[r2SCAN ΔSCF on r2SCAN+rVV10 geometries] bare Si0.5Ge0.5(100), with buckled dimers (p(2×2)), C atom (bonded to H and 2 C; one of 3 alike) of intact adsorbed pyridine, coverage 0.82 per nm² (remark: not checked against measurements; one random arrangement of the alloy): initial-state part of the C 1s shift (relative to C bonded to H and 2 C in gaseous pyridine, a mean over 3 such atoms) = 1.79 eV
[optB88-vdW//rev-vdW-DF2] BH3* → BH2* + H* on Mo(110) precovered with 4.5 N(CH3)2/nm², 1.12 nm² surface supercell (remark: not checked against measurements; the layer rearranges into a higher form than its reference, and a lower one may exist): reaction energy with each species adsorbed separately = -0.14 eV
[hybrid DFT (HSE06)] O interstitial near the amorphous HfO2/amorphous InGaZnO4 interface, 6.1 Å into the amorphous InGaZnO4 from interface 1, bonded to 1 In + 1 O + 1 Zn at charge 0, bonded to 3 Ga + 1 In at charge -2 (remark: one site in one model): net spin magnetic moment in charge state -2 = 0.00 Bohr magnetons, length of the shortest bond formed by the O atom, with Ga, charge state -2 = 1.915 Å, Q(O) from IAO analysis, charge state -2 = -0.80 e
[LAK ΔSCF on r2SCAN geometries] amorphous In-Ga-Zn oxide (In:Ga:Zn = 1:2:1), In atom (with a share of the trapped electrons; neighbours O at 2.18, 2.20, 2.30 and 2.38 Å; nearest metal Ga at 2.70 Å; 1.98 Å from the defect) at an O vacancy (charge 0; the missing O was bonded to 1 In and 3 Ga; nearest metals Ga at 1.4 Å, In at 2.0 Å, Ga at 2.3 Å, Ga at 2.6 Å and Ga at 3.5 Å) (remark: not checked against measurements; a learned potential made the glass): In 3d binding energy relative to the average for indium in the defect-free film = -0.06 eV
[r2SCAN+rVV10] α-cristobalite SiO2(101) surface with 4.9 NH2/nm², band of the symmetric N-H stretch of NH2 bonded to Si (2 modes per cell) at the reacting site after the step N-H* + HfCl4 → N-HfCl3* + HCl, 1.6 nm² supercell (remark: one of several forms of this termination; the product may have lower forms): bond length averaged over the stretching bonds = 1.014 Å, Cartesian IFC between the bonded atoms in the bond direction = 41.0 eV/Å²
[r2SCAN on HSE06 geometries] sinoite (Si2N2O), F_O-O_N associate, charge +1, spin 1/2, about C1 symmetry, nucleus: N with 3 Si at 1.71 to 1.75 Å, 1.71 Å from the atom with the most spin (remark: this charge is never the stable one): ¹⁴N quadrupole coupling constant e²qQ/h = -2.04 MHz, spin density integrated over the atom's Voronoi cell = 0.051 electrons
[rev-vdW-DF2//r2SCAN+rVV10] otherwise H-capped (2×2) AlN(0001) bearing adatoms of nitrogen, reaction OH* + H* → H2O(g) (recombinative desorption) at an adatom and the nearest rest atom (N-H and Al-OH), surface cell area 1.00 nm² (remark: r2SCAN+rVV10 missed its lab check on barriers; other bonds change too; the saddle may be that of another motion): energy barrier of the reverse surface reaction, from adsorbed products = 1.09 eV, overall energy barrier including desorption (largest rise from any state to a later one) = 4.06 eV
[r2SCAN+rVV10] otherwise bare GaSb(110), reaction Al(CH3)2* → AlCH3* + CH3* (decomposition of an adsorbed fragment; the group's CH3 moves to a surface Ga atom that is bonded to its site, and its Al atom bonds to a surface Ga atom that is bonded to its site) at two bonded surface atoms (Ga-CH3 and Sb-Al(CH3)2), surface cell area 1.58 nm² (remark: the surface rearranged as it relaxed): ZPE correction to the activation barrier, measured from the start of the path = 0.00 eV, change in the calculated reaction energy on including ZPE = 0.01 eV
[TASK] an O vacancy near the interface of amorphous La2O3 on amorphous SiO2, 0.5 Å into the amorphous La2O3 from interface 1, at a site bonded to 2 La + 1 Si (remark: one site in one model; a nearby site is lower; a lower state of another sort isn't counted; not converged with the cell's size; a lower structure may be missing; the same calculation in HSE06 missed its lab check): effective Hubbard correlation energy U of the defect at charge +1 = 1.73 eV
[optB86b-vdW on r2SCAN geometries] Ni3Si (Pm-3m), Sn migration by the vacancy mechanism, starting from Sn on Ni's site and a vacancy of Ni, whose lowest pair has Sn moved to Si's site (remark: the same calculation in r2SCAN missed its lab check; an upper bound): Q at fixed vacancy concentration = 0.61 eV
[DFT (r2SCAN)] a-In–Ga–Zn–O with cation ratio In:Ga:Zn = 2:2:1, O atom (bonded to 3 In; 3.62 Å from the defect) at interstitial H (charge -1; as a hydroxyl; nearest metals In at 2.6 Å, Ga at 2.7 Å, In at 2.8 Å, Ga at 2.8 Å and In at 2.8 Å) (remark: not checked against measurements; a learned potential made the glass; metals trap two of the electrons, and in HSE06 such forms are almost never as stable as charge +1; includes a lasting rearrangement of the glass; without the cell's charged background, about 0.2 eV higher per unit of positive charge; with the core hole its sign may differ): initial-state O 1s binding energy relative to the average for oxygen in the defect-free film = -0.51 eV, O 1s BE shift (initial state only, same atom, defective minus pristine) = -0.30 eV
[DFT (r2SCAN)] c-Si, C_Si-Zn_Si associate, ground-state structure at each charge state q (remark: the spin is unsure): lowest eigenvalue of the elastic dipole tensor in charge state 0 (positive for lattice expansion) = -16.7 eV, intermediate principal elastic dipole component, charge 0 (sign convention: positive = expansive) = -16.7 eV, largest principal value of the elastic dipole tensor in charge state 0 (positive for lattice expansion) = -5.9 eV